Task: estimate the harmonic transition-state theory on RPBE//rev-vdW-DF2 result for the reaction RuCp2* → Ru(Cp)* + (Cp)* on Ru(10-15) (remark: DFT didn't follow the whole path).
Answer: log10(k<sub>f</sub>/s⁻¹) at 200 °C 11.0, log10(k<sub>f</sub>/s⁻¹) at 300 °C 11.2, log10(k<sub>f</sub>/s⁻¹) at 400 °C 11.3, lg(k<sub>rev</sub>/s⁻¹) at 300 °C, site-normalised, unit coverages -6.2 and log10 of the fraction of gas-phase collisions with the surface that lead to reaction at 300 °C -0.1